Simulation summary

Task: estimate the DFT (PBEsol) result for AlGaSc2O6 (R3).
Answer: formation energy from the elements -3.03 eV atom⁻¹

Q: What does MACE-MPA-0 (machine-learned potential) give for InAlSc4N6 (Pm)?
A: The cell volume per atom is 11.2 A^3/atom.

Task: estimate the DFT (PBEsol) result for CsRbZrF6 (P3m1).
Answer: cell volume per atom 18.4 A^3/atom

Q: What does DFT (PBEsol) give for TaTiWMo (Pmmn) (+1.5% uniaxial strain along [100])?
A: The near-Fermi-level density of states (DOS, window half-width ≈ 0.2 eV) is 0.986 states/eV per atom, the strain energy per atom is 2.358 meV/atom and the uniaxial stress σ (positive in tension) is 3.252 GPa.

Task: estimate the SevenNet-0 (machine-learned potential) result for TiGd2N3 (Immm) (-2% biaxial strain in the (100) plane).
Answer: strain energy per atom 11.00 meV/atom and average in-plane normal stress (+ tensile, − compressive) -6.734 GPa

Task: estimate the MS2 result for Al3Mn2Y (P6/mmm).
Answer: theoretical electronic band gap 0.00 eV

Experimentally, PbSO3 (phase not stated) has a static permittivity of 17.9.
Task: estimate the DFT (PBEsol) result for scotlandite (PbSO3).
Answer: total (electronic + ionic) dielectric constant 33.1

Task: estimate the PBE+D3(BJ) result for MoW2S3Se3 (Cm) (-0.75% biaxial strain in the (001) plane).
Answer: cell length a 16.59 Å, cell length b 3.193 Å, lattice constant c 6.522 Å, density ρ 7.976 g/cm³, nearest-neighbor distance averaged over all atoms 2.442 Å and minimum first-shell distance around S 2.400 Å